Calculated properties

- Cu (Fm-3m, #225), decohesion at a (100) layer of hafnium atoms substituting for copper, Hf coverage 3.92 atoms nm⁻² or 1 per 4 primitive 1×1 cells, no net cell charge, cleavage through a 1.79 Å interlayer gap: r2SCAN meta-GGA cleavage stress σ at an opening of 2.2 Å (unrelaxed) 5.16 GPa